First-principles data

## Pb2HgSe3 (P-3m1), at 6 GPa
PBE results
volume change: -9.175 %

## In₅Cl₉ (R-3c), external pressure of 1.5 GPa
PBEsol results
volume change: -7.442 %

## HfTi₆C₇ (R-3m), external pressure of 12 GPa
PBE results
volume change: -4.373 %

## In₅As₂Sb₃ (R3m), external pressure of 0.5 GPa
PBE results
volume change: -1.197 %

## NaLiNbO₂ (P3m1), external pressure of 2.5 GPa
PBE results
volume change: -3.987 %

## WSSe (R3m), external pressure of 2 GPa
PBE+D3(BJ) results
volume change: -3.308 %

## In2Ga2AlP5 (R3m), at 1 GPa
PBE results
volume change: -1.397 %

## CsLaTi₂S₆ (P-6m2), external pressure of 3 GPa
PBEsol results
volume change: -4.535 %

## PbHgTe₂ (R-3m), external pressure of 4 GPa
r²SCAN results
volume change: -7.042 %

## GaAlSb₂ (P-4m2), external pressure of 2 GPa
PBE results
volume change: -3.791 %

## Ga₂AlBN₄ (P3m1), external pressure of 8 GPa
PBEsol results
volume change: -3.417 %

## Zn₂PH (P-6m2), external pressure of 2 GPa
r²SCAN results
volume change: -2.563 %

## WNiAl3 (I4mm), at 5 GPa
PBE results
volume change: -3.152 %

## SrPbP (P-6m2), external pressure of 6 GPa
PBE results
volume change: -12.45 %

## CaGa₂P₂ (P6₃/mmc), external pressure of 3 GPa
PBE results
volume change: -4.226 %

## HgBiO2 (P63/mmc), at 3 GPa
PBE results
volume change: -4.157 %